First-principles data

gaseous ScH(iPr)2⁺, doublet, cation of: hydridodiisopropylscandium by ωB97X-D3(BJ) => Hirshfeld charge on the Sc atom 0.55 e, Hirshfeld charge on the lone H on the central Sc -0.21 e, least positive Hirshfeld charge on one isopropyl ligand 0.14 e, most positive Hirshfeld charge on one isopropyl ligand 0.53 e, Hirshfeld spin population on the Sc atom 0.13, Hirshfeld spin population on the lone H on the central Sc 0.00